At the PET-MAD-S 1.6 (machine-learned potential) level, Zn<sub>3</sub>HgW<sub>2</sub>O<sub>8</sub> (P1) (+1.2% uniaxial deformation along [001]) shows an energy relative to the unstrained cell of 0.298 meV/atom and a uniaxial stress, positive in tension of 0.571 GPa.